## Ni2Zr2Sc(101) surface (P4/mbm, No. 127), 10.4 Å thick layer
HSE06 results
electronic DOS in a window of about ±0.2 eV centered on the Fermi energy: 0.700 states/eV per atom

## Ga3NiY3Si2 (P-62m, No. 189)
PET-OMat-S (machine-learned potential) results
compression modulus: 84 GPa